HSE06+D3(BJ)//r2SCAN+rVV10 run on Co/Cl/Si(100)-(2×1) (single Co adatom, one Cl per dimer atom), reacted surface configurations included (remark: the same calculation in r2SCAN+rVV10 missed its lab check; an atom lies within the surface; it reacts with the surface, and a lower structure may well be missing) finished: binding energy against the free atom (positive if bound) = 2.46 eV
r2SCAN+rVV10 run on single niobium atom on the (111) face of rhodium, non-reacted adsorption configuration (remark: this method missed its lab check; the slab's magnetism may be an artefact) finished: binding energy against the free atom (positive if bound) = 6.83 eV
GGA-PBEsol run on single In adatom on bare C54-TiSi2(001), non-reacted adsorption configuration (remark: the same calculation in r2SCAN+rVV10 missed its lab check; rests on an intact structure that is metastable against reacting with the surface; the thin slab distorts; the surface is metastable, as it has a lower form) finished: binding energy against the free atom (positive if bound) = 2.63 eV
GGA-PBEsol run on single Zn adatom on hydroxylated monoclinic HfO2(-111), with 2.3 terminal OH and 2.3 bridging OH per nm², non-reacted adsorption configuration (remark: the same calculation in r2SCAN+rVV10 missed its lab check) finished: binding energy against the free atom (positive if bound) = 0.32 eV
r2SCAN+rVV10 run on one Mg adatom on F/TiN(111) (θ_F = 1 ML, F on the sites of the next N layer), non-reacted adsorption configuration (remark: this method missed its lab check; an idealized termination) finished: binding energy against the free atom (positive if bound) = 0.13 eV
HSE06+D3(BJ)//r2SCAN+rVV10 run on a single Co adatom on β-Si3N4(10-10) with 4.5 NH2 and 4.5 NH per nm², unreacted with the surface (remark: the same calculation in r2SCAN+rVV10 missed its lab check; may include a change of the surface itself) finished: binding energy against the free atom (positive if bound) = 1.07 eV